Simulation summary

With HSE06 hybrid DFT, we obtain for Bi2Mn2O3S2 in I-4m2 a calculated E_gap of 1.70 eV.
With HSE06 hybrid DFT, we obtain for monoclinic Ge3N4 in P21/m a calculated E_gap of 1.98 eV.
Calculations on HfSi2N4 in P21/c with r²SCAN+rVV10 yield a calculated E_gap of 3.23 eV.
Calculations on hexagonal Li9La2As5 in P63mc with HSE06 hybrid DFT yield a calculated E_gap of 1.54 eV.
Calculations on tetragonal RbBaHgSb in P4/nmm with HSE06 hybrid DFT yield a calculated E_gap of 1.23 eV.
Calculations on Na2CdGeS4 in Pc with HSE06 hybrid DFT yield a calculated E_gap of 3.50 eV.
With r2SCAN meta-GGA, we obtain for beta-KrF2 a calculated E_gap of 3.40 eV.
With HSE06 hybrid DFT, we obtain for rhombohedral CsZr3F13 in R-3m a calculated E_gap of 7.93 eV.